Simulation summary

gaseous InF3(PMe3)⁺, doublet, in loosely held pieces, cation of: trifluoro(trimethylphosphine)indium | ωB97X-D3(BJ) | shortest In-F distance: 1.891 Å | In-P distance: 3.700 Å
wurtzite-structure GaN with 8.33% of its cation sites occupied by In, stress-free, one quasi-random Ga44In4N48 cell | r2SCAN+rVV10 (remark: not checked against measurements) | longitudinal sound speed along c at open circuit: 7.89 km/s
missing oxygen atom in the amorphous In2O3 network, 180-atom sample no. 1 | HISS + transition-state theory with r2SCAN prefactors (remark: a learned potential made the glass; not checked against measurements; corrected for the glass's own relaxation; a lower path may be missing) | log10 of the defect's diffusivity in cm²/s (charge +2, at 100 °C): -13.9 | log10 of the defect's diffusivity in cm²/s (charge +2, at 200 °C): -11.1 | log10 of the defect's diffusivity in cm²/s (charge +2, at 300 °C): -9.4 | log10 of the defect's diffusivity in cm²/s (charge +2, at 400 °C): -8.2
vapor-phase conversion of SnCl2 and SiH3 into SnCl and SiH3Cl by an abstraction mechanism | ωB97X-D3(BJ) | activation entropy at 298 K and 1 bar (from separated reactants, doublet path): -148.3 J/(mol K) | zero-point contribution to the activation enthalpy (from separated reactants, doublet path): 9.7 kJ/mol
B on Ti's site in amorphous TiN, mean over sites | PBEsol on r2SCAN geometries (remark: not checked against measurements; a learned potential made the glass) | substitution energy (against bulk B and bulk Ti): 2.95 eV
gas-phase dissociation ScEtCl2 → ScCl2 + C2H5 | PBE0-D3(BJ)//ωB97X-D3(BJ) (remark: not checked against measurements) | bond dissociation energy at 0 K: 2.89 eV
SiO2(101) surface in the α-cristobalite phase with a silanol number of 4.9 OH/nm² (single silanols), etch step (*O)3Sn(OH) + HF(g) + H2O(g) → (*O)3SnF + H2O(g) + H2O(g) (HF replacing OH, with H2O as the proton's relay; Sn in place of the reacting Si atom), 1.63 nm² cell | RPBE//r2SCAN+rVV10 (remark: not checked against measurements) | reaction energy (from the separated reactants to the separated products): -0.25 eV | reaction energy (from the separated reactants to the adsorbed products, before desorption): -0.87 eV | desorption energy of both gaseous products: 0.62 eV
Zr-alloyed SrTiO3 perovskite with 1 Zr on the Ti sublattice per 4 formula units, (001) film clamped to the lattice of SrRuO3, space group P1, pseudocubic axes a ≤ b | PBEsol (remark: not checked against measurements; functionals give different space groups; for one orientation of the dopants) | lattice constant a: 3.900 Å | lattice constant b: 3.900 Å | lattice constant c: 4.014 Å | volume per formula unit: 61.05 Å³ | mean bond angle at the anions that join octahedra: 167.7 degrees
reaction Ru(dmbd)(CO)2* → Ru(CO)2* + dmbd* on Ru(10-11), dmbd: 2,3-dimethylbutadiene | r2SCAN+rVV10//rev-vdW-DF2 (remark: the same calculation in rev-vdW-DF2 missed its lab check; DFT didn't follow the whole path) | activation barrier from the adsorbed reactant: 0.59 eV
short-circuited Mo(110)/Hf0.5Zr0.5O2(001)/Mo(110) capacitor with a polar Pca2_1 film, 8 cation planes thick, ordered alloy, bcc Mo strained to fit the film, abrupt single-domain model, polarization counted from cubic fluorite, planes counted from the interface that the polarization points away from | r2SCAN+rVV10 (remark: not checked against measurements) | mean cation Bader charge in cation plane 1: 2.45 e | mean cation Bader charge in cation plane 2: 2.67 e | mean cation Bader charge in cation plane 3: 2.67 e | mean cation Bader charge in cation plane 4: 2.67 e | mean cation Bader charge in cation plane 5: 2.67 e | mean cation Bader charge in cation plane 6: 2.67 e
Si(001)-(2×1)-H surface, reaction SnCl4(g) + H* → SnCl3* + HCl(g) (exchange with a surface group; the two bonds swap partners) at a surface Ge atom next to Si, 2.36 nm² cell | r2SCAN+rVV10 | zero-point correction to the activation barrier (from the adsorbed state): -0.11 eV | zero-point correction to the transition-state energy (relative to the separated reactants): -0.09 eV | zero-point correction to the adsorption energy before reaction: 0.01 eV | zero-point correction to the reaction energy (from the separated reactants to the separated products): -0.04 eV
a-Si3N4 surface bearing 4.3 NH2 groups and 4.3 NH groups per nm², MoCl5 adsorbed, 1.16 nm² cell | r2SCAN+rVV10 (remark: not checked against measurements; includes a surface proton's move; one patch of a glass that a learned potential made; the slab has a lower form) | molecular adsorption energy (negative if bound): -2.49 eV